When strontium stannate [Cmcm] is calculated with HSE06 hybrid DFT, the lowest ω_opt(Γ) (< 0 if imaginary) is 92.94 1/cm.

When Ge3LaPt [I4mm] (+3% uniaxial strain along [001]) is calculated with HSE06 hybrid DFT, the lowest ω_opt(Γ) (< 0 if imaginary) is 77.26 1/cm.